Simulation summary

scalar-relativistic r2SCAN gives an isolated pair of neutral Ru and Cd atoms (lowest electronic state found, relative to the separate atoms) (remark: not checked against measurements) an interaction energy (2.4 Å apart) of -0.336 eV and an interaction energy (2.6 Å apart) of -0.596 eV.